Within GGA-PBE, Sr2RhO2S2 (Imm2, No. 44) is found to have a lattice constant a of 4.018 Å, a lattice constant b of 4.546 Å, a lattice constant c of 14.32 Å, a density of 4.750 g/cm³, a mean distance to the nearest neighbour of 2.291 Å and a shortest distance from S to its first shell of neighbours of 2.350 Å.
Sr2MnCu2O5 (Cmmm, No. 65) was studied in PBE+U, where its lattice constant a equals 4.038 Å, its lattice constant b equals 19.97 Å and its lattice constant c equals 3.516 Å.